| compound | symmetry | system | theory | remark | result |
|---|---|---|---|---|---|
| SrNi2Sn2 | P4/nmm | (101) surface, ending in 2 Sr over NiSn and, on the other side, ending in NiSn over NiSn and NiSn | r2SCAN | - | mean surface energy 1.06 J/m²; mean tensile surface stress averaged over directions 0.9 N/m |
| In0.489Ga0.511As | F-43m | random alloy | r2SCAN+rVV10 | - | energy of formation -0.4 eV/atom |
| HfSiO4 | - | F migration by the interstitial mechanism, zircon-type, charge +1 | CCSD(T) embedded in RPA+ | this method missed its lab check | migration barrier (along [1 0 0]) 2.00 eV |
| monoclinic bismuth iron oxide (Bi5Fe2O12) | C2/m, monoclinic | - | r2SCAN | - | states at Fermi level with spin-orbit coupling 0.20 per eV per atom |
| Y3Ag3Ga8 | Immm | (011) surface, ending in half a plane of Ga over Ga and Y | r2SCAN | - | work function 4.2 eV |
| orthorhombic Mg2ZnSeS2 | Cmc2_1, orthorhombic | V_Se | r2SCAN with HSE06 band edges | - | emission width at 300 K (electron capture at charge +1) 0.59 eV |
| Ca3BN3 | P4/mmm | Nd on Ca's site, site 1a at 0 0 0, in the growth that favours it most | r2SCAN with HSE06 band edges | further charges may be stable | formation energy with Fermi level in mid gap -0.39 eV |
| ScAl(BO3)2 | R-3 | (2-1-16) surface, ending in O over B, O, O, O, ScAl and O | r2SCAN | - | outer atoms move out from slab middle (O) -1.65 Å |